TASK run on ZrMoS4 in Pm, monoclinic, (001) plane strained biaxially by -1.5% finished: density of states within about 0.2 eV of the Fermi level = 0.480 states/eV per atom
r2SCAN+D3(BJ)+SOC run on Mg2RuGa3 in R-3m, rhombohedral, (0001) plane strained biaxially by -3% finished: density of states within about 0.2 eV of the Fermi level = 0.327 states/eV per atom, energy relative to the unstrained cell = 19.32 meV/atom, mean in-plane stress, positive in tension = -6.875 GPa
AM05+SOC run on TiN in P-6m2, on the lattice of MoN finished: density of states within about 0.2 eV of the Fermi level = 0.718 states/eV per atom, largest spin moment on one atom = 0.409 μB, largest orbital moment on one atom, in size = 0.007 μB
DFT (PBEsol) run on ZrPt8 in I4/mmm, tetragonal, at the lattice parameters of WPt8 finished: density of states within about 0.2 eV of the Fermi level = 0.878 states/eV per atom